In adatom at a close-packed Ir(100) step
functional: DFT (PBEsol)
remark: the same calculation in r2SCAN+rVV10 missed its lab check on metal adatoms
adsorption energy at the base of the step, with respect to an isolated atom (negative means binding): -4.797 eV

single Mn adatom at a triangular-microfacet step edge (B step) on the (0001) face of Re
functional: DFT (PBEsol)
remark: the same calculation in r2SCAN+rVV10 missed its lab check on metal adatoms
adsorption energy at the base of the step, with respect to an isolated atom (negative means binding): -4.287 eV

Nb adatom at a close-packed Al(100) step
functional: r2SCAN+rVV10
remark: this method missed its lab check on metal adatoms; the adatom is metastable, as it's lower once it enters or rearranges the surface; functionals disagree on its spin
adsorption energy at the base of the step, with respect to an isolated atom (negative means binding): -4.932 eV

single Ag adatom at a close-packed step of fcc Co(100)
functional: r2SCAN+rVV10
remark: this method missed its lab check on metal adatoms
adsorption energy at the base of the step, with respect to an isolated atom (negative means binding): -3.266 eV

a single Rh adatom at an A step (with a square microfacet) of Au(111)
functional: RPBE
remark: the same calculation in r2SCAN+rVV10 missed its lab check on metal adatoms; the adatom is metastable, as it's lower once it enters or rearranges the surface
adsorption energy at the base of the step, with respect to an isolated atom (negative means binding): -3.496 eV

single Ta adatom at a type-A step edge (square microfacet) of Ti(0001)
functional: RPBE
remark: the same calculation in r2SCAN+rVV10 missed its lab check on metal adatoms; the adatom is metastable, as it's lower once it enters or rearranges the surface
adsorption energy at the base of the step, with respect to an isolated atom (negative means binding): -6.361 eV

Nb adatom at a close-packed Rh(100) step
functional: r2SCAN+rVV10
remark: this method missed its lab check on metal adatoms; the program warned about an electronic state; the slab's magnetism may be an artefact
adsorption energy at the base of the step, with respect to an isolated atom (negative means binding): -8.106 eV

single Al adatom at a triangular-microfacet step edge (B step) on the (111) face of Pt
functional: r2SCAN+rVV10
remark: this method missed its lab check on metal adatoms; the slab's magnetism may be an artefact
adsorption energy at the base of the step, with respect to an isolated atom (negative means binding): -6.043 eV

single In adatom at a type-A step edge (square microfacet) of Pd(111)
functional: DFT (PBEsol)
remark: the same calculation in r2SCAN+rVV10 missed its lab check on metal adatoms
adsorption energy at the base of the step, with respect to an isolated atom (negative means binding): -4.826 eV

single Sn adatom at a type-A step edge (square microfacet) of Ag(111)
functional: r2SCAN+rVV10
remark: this method missed its lab check on metal adatoms
adsorption energy at the base of the step, with respect to an isolated atom (negative means binding): -3.934 eV

single Ta adatom at a type-A step edge (square microfacet) of Hf(0001)
functional: r2SCAN+rVV10
remark: this method missed its lab check on metal adatoms; the program warned about an electronic state; functionals disagree on its spin; the slab's magnetism may be an artefact
adsorption energy at the base of the step, with respect to an isolated atom (negative means binding): -6.870 eV

a single Mg adatom at a B step (with a triangular microfacet) of Mg(0001)
functional: RPBE
remark: the same calculation in r2SCAN+rVV10 missed its lab check on metal adatoms
adsorption energy at the base of the step, with respect to an isolated atom (negative means binding): -1.100 eV

Sn adatom at a close-packed Cu(100) step
functional: DFT (PBEsol)
remark: the same calculation in r2SCAN+rVV10 missed its lab check on metal adatoms
adsorption energy at the base of the step, with respect to an isolated atom (negative means binding): -4.523 eV

Nb adatom at a close-packed Ni(100) step
functional: r2SCAN+rVV10
remark: this method missed its lab check on metal adatoms; the adatom is metastable, as it's lower once it enters or rearranges the surface
adsorption energy at the base of the step, with respect to an isolated atom (negative means binding): -6.434 eV

single Mo adatom at a type-A step edge (square microfacet) of Os(0001)
functional: DFT (PBEsol)
remark: the same calculation in r2SCAN+rVV10 missed its lab check on metal adatoms
adsorption energy at the base of the step, with respect to an isolated atom (negative means binding): -7.548 eV